fluorite-type CoSi2 (Fm-3m), Ni substituting for Si, 1 in 32 / PBEsol / substitution energy E<sub>sub</sub> 1.38 eV
Al<sub>2</sub>Ag<sub>2</sub>La (Cmme, #67), lithium replacing silver (Li<sub>Ag</sub>) (4-fold site), sublattice concentration 1/12 / PET-OMAD-S (machine-learned potential) (remark: doubtful: it relaxed to a cell whose proportions differ from the given one's by over 8%) / substitution energy E<sub>sub</sub> 0.36 eV
AlIn<sub>3</sub>Sb<sub>4</sub> (R3m, #160), tellurium replacing antimony (Te<sub>Sb</sub>) (site 4 of 4), sublattice concentration 1/16 / TM (remark: doubtful: it includes the strain energy of another functional's geometry) / substitution energy E<sub>sub</sub> 0.13 eV
YMg<sub>2</sub> (I4<sub>1</sub>/amd, #141), tantalum replacing yttrium (Ta<sub>Y</sub>), sublattice concentration 1/8 / optB86b-vdW (remark: doubtful: it includes the strain energy of another functional's geometry) / substitution energy E<sub>sub</sub> 1.75 eV